First-principles data

r2SCAN run on tetragonal P42/nmc ZrO2 with Gd substituting 6.25% of the cation sites and charge-compensating vacancies on 1.56% of the O sites, clamped to the polar phase's (001) plane at -3% biaxial strain, in its own lowest orientation, one quasi-random Zr30Gd2O63 cell (remark: not checked against measurements) finished: shortest lattice parameter of the pseudocubic cell = 4.946 angstrom, intermediate pseudocubic lattice parameter = 5.133 angstrom, long-axis lattice parameter of the pseudocubic cell = 5.262 angstrom
LDA run on Ba:Hf0.5Zr0.5O2 in the antipolar Pbca phase, 6.25 cation% Ba, with compensating V_O on 3.12% of O sites, stress-free, one quasi-random Hf15Zr15Ba2O62 cell (remark: not checked against measurements) finished: shortest lattice parameter of the pseudocubic cell = 4.962 angstrom, intermediate pseudocubic lattice parameter = 5.075 angstrom, long-axis lattice parameter of the pseudocubic cell = 5.237 angstrom
r²SCAN+rVV10 run on polar orthorhombic (Pca21) Hf0.5Zr0.5O2 with Y on 6.25% of the cation sites and compensating vacancies on 1.56% of the O sites, clamped to the polar phase's (001) plane at +3% biaxial strain, in its own lowest orientation, one quasi-random Hf15Zr15Y2O63 cell (remark: not checked against measurements) finished: shortest lattice parameter of the pseudocubic cell = 4.966 angstrom, intermediate pseudocubic lattice parameter = 5.207 angstrom, long-axis lattice parameter of the pseudocubic cell = 5.420 angstrom
r²SCAN+rVV10 run on HfO2 in the orthorhombic Pbcn structure with 6.25% Al on the cation sublattice and 1.56% charge-compensating vacancies on the O sublattice, clamped to the polar phase's (111) plane at +3% biaxial strain, in its own lowest orientation, one quasi-random Hf30Al2O63 cell (remark: not checked against measurements) finished: shortest lattice parameter of the pseudocubic cell = 4.985 angstrom, intermediate pseudocubic lattice parameter = 5.168 angstrom, long-axis lattice parameter of the pseudocubic cell = 5.549 angstrom
PBEsol run on antipolar orthorhombic (Pbca) Hf0.5Zr0.5O2 with Bi on 18.8% of the cation sites and compensating vacancies on 4.69% of the O sites, stress-free, one quasi-random Hf13Zr13Bi6O61 cell (remark: not checked against measurements) finished: shortest lattice parameter of the pseudocubic cell = 5.060 angstrom, intermediate pseudocubic lattice parameter = 5.153 angstrom, long-axis lattice parameter of the pseudocubic cell = 5.315 angstrom
r2SCAN run on polar orthorhombic (Pca21) ZrO2 with Ba on 3.12% of the cation sites and compensating vacancies on 1.56% of the O sites, clamped to the polar phase's (001) plane at -3% biaxial strain, in its own lowest orientation, one quasi-random Zr31BaO63 cell (remark: not checked against measurements) finished: shortest lattice parameter of the pseudocubic cell = 4.922 angstrom, intermediate pseudocubic lattice parameter = 5.149 angstrom, long-axis lattice parameter of the pseudocubic cell = 5.361 angstrom
r²SCAN+rVV10 run on HfO2 in the centrosymmetric orthorhombic Pbcn structure with aluminum substituting for 6.25% of the cations and fluorine for 3.12% of the anions, stress-free, one quasi-random Hf30Al2O62F2 cell (remark: not checked against measurements) finished: shortest lattice parameter of the pseudocubic cell = 4.877 angstrom, intermediate pseudocubic lattice parameter = 5.174 angstrom, long-axis lattice parameter of the pseudocubic cell = 5.684 angstrom
r²SCAN+rVV10 run on Er:ZrO2 in the antipolar Pbca phase, 6.25 cation% Er, with compensating V_O on 1.56% of O sites, stress-free, one quasi-random Zr30Er2O63 cell (remark: not checked against measurements) finished: shortest lattice parameter of the pseudocubic cell = 5.047 angstrom, intermediate pseudocubic lattice parameter = 5.111 angstrom, long-axis lattice parameter of the pseudocubic cell = 5.270 angstrom
PBEsol run on scandium-doped ZrO2, monoclinic P21/c polymorph, 6.25% cation-site substitution, 1.56% of O sites vacant as compensation, clamped to the polar phase's (111) plane at +3% biaxial strain, in its own lowest orientation, one quasi-random Zr30Sc2O63 cell (remark: not checked against measurements) finished: shortest lattice parameter of the pseudocubic cell = 4.989 angstrom, intermediate pseudocubic lattice parameter = 5.148 angstrom, long-axis lattice parameter of the pseudocubic cell = 5.350 angstrom
HSE06 run on tetragonal (P42/nmc) ZrO2 co-doped with La on 6.25% and Ce on 3.12% of the cation sites, with compensating vacancies on 1.56% of the O sites, stress-free, one quasi-random Zr29La2CeO63 cell (remark: not checked against measurements; the tetragonal cell is distorted, and is tetragonal only on average) finished: shortest lattice parameter of the pseudocubic cell = 5.135 angstrom, intermediate pseudocubic lattice parameter = 5.141 angstrom, long-axis lattice parameter of the pseudocubic cell = 5.218 angstrom
r²SCAN+rVV10 run on polar orthorhombic (Pca21) Hf0.5Zr0.5O2 with Si on 6.25% of the cation sites, clamped to the polar phase's (001) plane at -1% biaxial strain, in its own lowest orientation, one quasi-random Hf15Zr15Si2O64 cell (remark: not checked against measurements) finished: shortest lattice parameter of the pseudocubic cell = 4.973 angstrom, intermediate pseudocubic lattice parameter = 5.044 angstrom, long-axis lattice parameter of the pseudocubic cell = 5.241 angstrom
HSE06 run on iron-doped HfO2, monoclinic P21/c polymorph, 18.8% cation-site substitution, 4.69% of O sites vacant as compensation, stress-free, one quasi-random Hf26Fe6O61 cell (remark: not checked against measurements; an electronic state is unsure) finished: shortest lattice parameter of the pseudocubic cell = 5.120 angstrom, intermediate pseudocubic lattice parameter = 5.121 angstrom, long-axis lattice parameter of the pseudocubic cell = 5.284 angstrom